sinoite (disilicon dinitride oxide), substitutional Sn impurity at the Si site, total magnetization (μB): 0 for q = 0, 1 for q = -1; HISS (remark: one charge is never the lowest (negative U); this method missed its lab check); trap level Et − Ev (0/-) 5.82 eV; trap depth Ec − Et (0/-) 1.61 eV